HSE run on regular Si-Si bond with added H and NH2 near the interface of SiO2 on Si(001) (model 2), 1.9 Å from interface 1 on the Si side (remark: one site in one model; shallow levels aren't counted; a lower structure may be missing) finished: most stable charge state over the full Si bandgap = 0.00 e